DFT results

Mg2SbSe [R-3m] | DFT (r2SCAN) | daylight through a 10 nm film: 56 %
Li2As [P-62c] | DFT (r2SCAN) | daylight through a 10 nm film: 65 %